Computed values

Zr8Ir5RhMn2 in Cm by HISS -> calculated band gap E_g 0.00 eV
USb (uranium monoantimonide) in Pm-3m by HSE06 -> mean density of states in a window of roughly ±0.2 eV centred on E_F 0.602 states/eV per atom, spin polarization near the Fermi level 70.57 %, maximum spin magnetic moment on a single atom 2.690 Bohr magnetons; vs measured: USb (Fm-3m): ordered moment = 2.73 μB (for U)
AsAuC2Hf4 in P-6m2 by PET-OMat-S (machine-learned potential) -> bulk modulus B_0 163 GPa
CuInO in Cmme by MACE-MPA-0 (machine-learned potential) -> cell volume per atom 17.7 Å³ per atom